Crystal  Symmetry  Case  Functional  Remark  Result
GeCrTe$_3$  -  substitutional Ga impurity at the Cr site in a sheet, 1 in 6  DFT (PBE)  -  CBM depth below vacuum 4.69 eV
magnesium ditantalate  Pmn2$_1$, orthorhombic  neutral native Mg interstitial, 36-atom cell, from the pure elements  DFT (r2SCAN)  doubtful: it includes the strain energy of another functional's geometry  E$_{form}$ -0.38 eV